crystal, lab value, functional, remark, result
Sr5Si3/germanium (001) stack, -, r²SCAN with HSE06 band edges, -, barrier height Φ_Bn 0.269 eV; barrier height Φ_Bp 0.384 eV
platinum (111)/Al5C3N (0001) interface, -, r²SCAN+rVV10 with HSE06 band edges, this method failed a lab check: a barrier's change between two metals on one substrate, barrier height Φ_Bn 1.10 eV; barrier height Φ_Bp 1.20 eV
tungsten mononitride (10-10)/Ca4Bi2O (001) interface, -, r²SCAN+rVV10 with HSE06 band edges, this method failed a lab check: a barrier's change between two metals on one substrate, barrier height Φ_Bn 1.62 eV; barrier height Φ_Bp -0.699 eV
tungsten disilicide (001)/cadmium telluride (100) interface, -, r²SCAN+rVV10 with HSE06 band edges, this method failed a lab check: a barrier's change between two metals on one substrate, barrier height Φ_Bn 0.391 eV; barrier height Φ_Bp 0.900 eV
CuAu (101) bonded to lanthanum oxychloride (001), -, r²SCAN+rVV10 with HSE06 band edges, -, barrier height Φ_Bn 2.21 eV
palladium diantimonide (100)/cobalt(II) fluoride (110) interface, -, r²SCAN+rVV10 with HSE06 band edges, this method failed a lab check: a barrier's change between two metals on one substrate, barrier height Φ_Bn 2.97 eV; barrier height Φ_Bp 2.00 eV
SrTl (110)/ferroelectric orthorhombic zirconia (110) interface, -, r²SCAN+rVV10 with HSE06 band edges, this method failed a lab check: a barrier's change between two metals on one substrate, barrier height Φ_Bn 0.491 eV; barrier height Φ_Bp 5.01 eV
W on Si(001), "W on Si: Schottky barrier for electrons 0.66 eV ((111) face, n-type, polycrystalline contact, C-V), Schottky barrier for holes 0.45 eV (p-type)", r²SCAN with HSE06 band edges, this method failed a lab check: a barrier's change between two nitrides or other such compounds on Si or Ge, barrier height Φ_Bn 0.444 eV; barrier height Φ_Bp 0.675 eV
Fd-3m Bi2Ir2O7(111) on P-3m1 La2O2S(0001), -, r²SCAN+rVV10 with HSE06 band edges, this method failed a lab check: a barrier's change between two metals on one substrate, barrier height Φ_Bn 2.60 eV; barrier height Φ_Bp 1.49 eV
1L zirconium diselenide on a tungsten (110) electrode, -, r²SCAN+rVV10 with HSE06 band edges, "the sheet didn't stay whole; this method failed a lab check: a barrier's change between two contacts, against spectra", barrier height Φ_Bn 0.469 eV; barrier height Φ_Bp 0.573 eV
I4/mmm TiGa3(101) on P42/mnm SnO2(101), -, r²SCAN+rVV10 with HSE06 band edges, this method failed a lab check: a barrier's change between two metals on one substrate, barrier height Φ_Bn -0.311 eV; barrier height Φ_Bp 3.16 eV
tantalum (110) bonded to beryllium oxide (10−10), -, r²SCAN+rVV10 with HSE06 band edges, -, barrier height Φ_Bn 4.84 eV
V2B3 (010)/Ba2ZnAs2 (010) interface, -, r²SCAN+rVV10 with HSE06 band edges, this method failed a lab check: a barrier's change between two metals on one substrate, barrier height Φ_Bn 0.0622 eV; barrier height Φ_Bp 1.05 eV
copper (111)/lithium selenide (111) interface, -, r²SCAN+rVV10 with HSE06 band edges, this method failed a lab check: a barrier's change between two metals on one substrate, barrier height Φ_Bn 1.48 eV; barrier height Φ_Bp 2.19 eV
gold (100)/chromium nitride (100) interface, -, r²SCAN+rVV10 with HSE06 band edges, this method failed a lab check: a barrier's change between two metals on one substrate, barrier height Φ_Bn 0.505 eV; barrier height Φ_Bp 1.11 eV
Fm-3m Au(111) on C2/m AlNbO4(110), -, r²SCAN+rVV10 with HSE06 band edges, this method failed a lab check: a barrier's change between two metals on one substrate, barrier height Φ_Bn 1.84 eV; barrier height Φ_Bp 3.28 eV